Task: estimate the r2SCAN+rVV10 result for an F atom (bonded to 3 Ti of the surface; one of 2 alike) of reacted hexafluoroacetylacetone (enol) (split into C5HF4O2 (on Ti), 2 × F (on Ti) and H (on Ti)) on pristine titanium (0001) substrate (at a coverage of 0.84/nm²) (remark: other products may be lower).
Answer: shortest F–Ti bond length to the surface 2.05 Å, maximum F–Ti bond distance to the substrate 2.16 Å and height above the topmost non-hydrogen atom of the adsorbate-free surface 1.2 Å